subsurface P_i at the Si-terminated hexagonal MoSi2(10-11) surface (1.4 P nm⁻², minimum-energy site for 2.15 Å ≤ depth ≤ 4.3 Å) was studied in rev-vdW-DF2 (remark: this method missed its lab check on pure metals; metastable, as a structure with a displaced host atom lies over 1 eV lower), where its energy of absorption per P atom from PH3 gas with release of 3/2 H2 gas (negative if exothermic) equals 4.14 eV and its relative energy (on-surface phosphorus taken as zero) equals 5.52 eV.